Within vdW-DF-C09, potassium calcium triiodide (space group Cmcm) is found to have a highest zone-centre vibration of the computed cell of 204.5 cm⁻¹.
Within r2SCAN, BaCa3O4 (space group Pm-3m) is found to have a highest zone-centre vibration of the computed cell of 410.3 cm⁻¹.
Within r2SCAN+D3(BJ), Hf2SSe5Ti (space group Cm) is found to have a highest zone-centre vibration of the computed cell of 315.6 cm⁻¹.
Ca2SSe2Sr (space group Immm) was studied in r2SCAN, where its highest zone-centre vibration of the computed cell equals 234.6 cm⁻¹ and its energy of mixing from Sr3SSe2 and Ca3SSe2 in the Immm structure equals 14.72 meV/atom.
Within PBEsol, CuAlSO (space group P2/m) is found to have a highest zone-centre vibration of the computed cell of 676.0 cm⁻¹.
barium lanthanum sulfide (BaLa2S4) (space group Fd-3m) was studied in PBEsol, where its highest zone-centre vibration of the computed cell equals 281.2 cm⁻¹ and its Poisson's ratio (Hill average) equals 0.420.
Within PBEsol, calcium pyrotantalate (space group C2/m) is found to have a highest zone-centre vibration of the computed cell of 891.6 cm⁻¹.
BaPbO3 (space group R-3) was studied in r2SCAN, where its highest zone-centre vibration of the computed cell equals 536.2 cm⁻¹.
Within PBEsol, SrPbBr3Cl (space group Pmm2) is found to have a highest zone-centre vibration of the computed cell of 162.5 cm⁻¹.
cesium rhodium fluoride (Cs2RhF5) (space group P4/mmm) was studied in PBEsol (remark: doubtful: differences from other cells or methods may come from unequal k-meshes, smearings or other settings), where its highest zone-centre vibration of the computed cell equals 504.8 cm⁻¹.
Within MACE-MPA-0 (machine-learned potential), MoWO6 (space group P4/n) is found to have a highest zone-centre vibration of the computed cell of 987.3 cm⁻¹.
BiBrCdS2 (space group C2/m) was studied in r2SCAN, where its highest zone-centre vibration of the computed cell equals 303.0 cm⁻¹.
BrClSb2Se2 (space group Pm) was studied in HSE06+D3, where its highest zone-centre vibration of the computed cell equals 226.1 cm⁻¹ and its energy of mixing from SbSeCl and SbSeBr in the P3m1 structure equals 0.701 meV/atom.
AsO5Ta (space group P4/nmm) was studied in r2SCAN, where its highest zone-centre vibration of the computed cell equals 1017 cm⁻¹.
Within PET-MAD-S 1.6 (machine-learned potential), CaSn3PbS5 (space group Imm2) is found to have a highest zone-centre vibration of the computed cell of 242.4 cm⁻¹.
dicobalt germanide (space group Fm-3m) was studied in r2SCAN (remark: doubtful: the run may have ended in a false, metastable or unconverged electronic or spin state), where its highest zone-centre vibration of the computed cell equals 259.3 cm⁻¹.
Within Stillinger-Weber (force field), ordered Zn0.25Hg0.75S (space group Amm2) is found to have a highest zone-centre vibration of the computed cell of 510.8 cm⁻¹ and an energy of mixing from ZnS and HgS in the P42/mnm structure of 12.16 meV/atom.
Cs2KInCl6 (space group R-3) was studied in PBEsol, where its highest zone-centre vibration of the computed cell equals 277.0 cm⁻¹.
Within r2SCAN, caesium astatide (space group Pm-3m) is found to have a highest zone-centre vibration of the computed cell of 56.78 cm⁻¹.
HfZrSnSe6 (space group R3) was studied in r2SCAN+D3(BJ), where its highest zone-centre vibration of the computed cell equals 241.2 cm⁻¹ and its energy of mixing from HfSn2Se6 and HfZr2Se6 in the R-3 structure equals 24.31 meV/atom.
Within PBEsol, Mo3Ni intermetallic (space group Pm-3n) is found to have a highest zone-centre vibration of the computed cell of 300.4 cm⁻¹, a Poisson's ratio (Hill average) of 0.313, a longitudinal speed of sound in a polycrystal of 6.452 km/s, a transverse speed of sound in a polycrystal of 3.369 km/s and an elastic Debye temperature of 464.6 K.
Within PET-OMat-S (machine-learned potential), manganese platinum fluoride (MnPtF6) (space group R-3) (uniaxial strain ∥ [11-20]: +3%, transverse dimensions constant) is found to have a highest zone-centre vibration of the computed cell of 605.1 cm⁻¹, an energy relative to the unstrained cell of 1.778 meV/atom and a uniaxial stress, positive in tension of 1.232 GPa.
CaMg2CdO4 (space group Cmmm) was studied in MACE-MPA-0 (machine-learned potential), where its highest zone-centre vibration of the computed cell equals 555.4 cm⁻¹ and its energy of mixing from CaMg3O4 and CaCd3O4 in the Cmmm structure equals 92.34 meV/atom.
magnesium zinc mercury oxide (Mg2Zn3HgO6) (space group C2) was studied in MACE-MPA-0 (machine-learned potential), where its highest zone-centre vibration of the computed cell equals 509.4 cm⁻¹.
La4Pt4Sb3As (space group Imm2) was studied in MACE-MPA-0 (machine-learned potential), where its highest zone-centre vibration of the computed cell equals 183.3 cm⁻¹.
Within rVV10, copper(II) diselenite (space group C2/c) (remark: not the ground state; doubtful: the cells may be in different spin or electronic states, so their differences needn't come from the stated change) is found to have a highest zone-centre vibration of the computed cell of 777.0 cm⁻¹.
Within PBEsol, AsPRb2Se6 (space group Imm2) is found to have a highest zone-centre vibration of the computed cell of 487.9 cm⁻¹.
Rb3Sc2AlSb3H3 (space group R3) was studied in HSE06, where its highest zone-centre vibration of the computed cell equals 1602 cm⁻¹ and its energy of mixing from RbScSbH and RbAlSbH in the P3m1 structure equals 16.80 meV/atom.
Within HSE06+D3(BJ), At3Y (space group Cmcm) is found to have a highest zone-centre vibration of the computed cell of 173.5 cm⁻¹.
Within r2SCAN+D3(BJ), CuInOS (space group C2/m) is found to have a highest zone-centre vibration of the computed cell of 610.3 cm⁻¹ and an energy of mixing from CuInO2 and CuInS2 in the R-3m structure of 46.12 meV/atom.
MgCd4SeS4 (space group I-4) was studied in HSE06, where its highest zone-centre vibration of the computed cell equals 330.9 cm⁻¹ and its energy of mixing from MgCd4S5 and MgCd4Se5 in the I-4 structure equals -1.765 meV/atom.
Within AM05, ordered AgCl0.75Br0.25 (space group Pm-3m) is found to have a highest zone-centre vibration of the computed cell of 162.5 cm⁻¹.